bare (110) face of tungsten, bis(tert-butylimido)bis(dimethylamido)molybdenum adsorbed on a full inhibitor layer of bis(dimethylamino)dimethylsilane (bound by SiMe2(NMe2)2 → SiC4H12N* + C2H6N*; 1.3 per nm²), less one molecule per cell,, 1.48 nm² periodic slab model by r²SCAN+rVV10 -> closest approach of the molecule's H to any surface W atom 2.46 Å, precursor Mo height relative to the top of the undisturbed layer (highest heavy atom) 2.1 Å, Q_Bader(adsorbate) -0.06 e